Compound & Space group & System & Method & Theoretical band gap [eV] & experiment \\
\hline
Ge2 Rh2 U1 & I4/mmm & - & rVV10 & 0.0 & Ge2 Rh2 U1 (phase not stated): band gap 0 eV (a metal, no gap) \\
Ba1 Hf1 O8 Sb2 & P3̄m1 & - & r²SCAN & 3.1 & - \\
C2 Mn1 W1 & P6₃/mmc & lattice fixed to that of MnWN₂ & WC & 0.0 & - \\
Se1 Te4 Zn5 & Cm & +3% uniaxial strain parallel to [001] & GGA-PBEsol & 0.9 & - \\
silicon diselenide (SiSe₂) & P2₁/c & - & HSE06+D3(BJ) & 3.3 & SiSe2 (phase not stated): band gap 2.4 eV \\
Pt1 S3 Se3 Sn2 & P3m1 & +1.6% (0001) biaxial strain, out-of-plane dimension fixed & HSE06+D3 & 0.9 & - \\
FePd5 & P4/mmm & - & GGA-PBEsol & 0.0 & - \\
Cl5 H1 Si2 & P2₁/c & - & r2SCAN+D3(BJ) & 5.3 & - \\
As1 Cu1 O1 Pt1 & P4/nmm & - & r²SCAN & 0.0 & - \\
Hg4 Se1 Te4 Zn1 & Cm & lattice fixed to that of Cd₄ZnSeTe₄ & HSE & 0.3 & - \\
C₁₀H₁₂O₈ & P1̄ & at 2 GPa & r2SCAN50 & 7.7 & - \\
Fe3 Mn2 Ni3 Pd2 & P4/mmm & - & HISS & 0.0 & - \\